Computed values

HSE06-D3//r2SCAN+rVV10 gives SF<sub>6</sub> adsorbed on H-terminated Si(100)-(2×1) with one H per dimer atom (coverage 0.85 per nm², reacted: split into SF4 (unbound) and 2 × F (on Si), 2 S-F bonds opened) (remark: not checked against measurements; other products may be lower) a reactive adsorption energy from the gas (negative if exothermic) of -3.54 eV.
rev-vdW-DF2//r2SCAN+rVV10 predicts that atomic N adsorbed on amorphous SiO2 with 2.1 OSiMe3 and 2.1 OH per nm² (coverage 0.69 per nm², reacted: CH3N (with CH3 from the surface, on Si)) (remark: not checked against measurements; one small patch, and a learned potential made the glass; the surface is metastable, as it has a lower form; other products may be lower) has a reactive adsorption energy from the gas (negative if exothermic) of -3.48 eV.